| Crystal | Symmetry | Case | Theory | Result |
|---|---|---|---|---|
| luzonite Ga₀.₇₅Al₀.₂₅As | P4̄3m | Sn incorporated on the As sublattice (Sn(As)), alloy with an ordered atomic arrangement | DD-RSH-CAM | shortest Sn–Ga separation, defect charge +1 2.60 Å; Sn displacement from the ideal lattice site, charge state +1 0.06 Å; shortest Sn–Ga separation, defect charge 0 2.57 Å; Sn displacement from the ideal lattice site, charge state 0 0.08 Å; shortest Sn–Ga separation, defect charge -1 2.55 Å; Sn displacement from the ideal lattice site, charge state -1 0.02 Å |
| gallium monoarsenide | - | Sn incorporated on the As sublattice (Sn(As)) | hybrid DFT (HSE06) | shortest Sn–Ga separation, defect charge 0 2.53 Å; Sn displacement from the ideal lattice site, charge state 0 0.03 Å |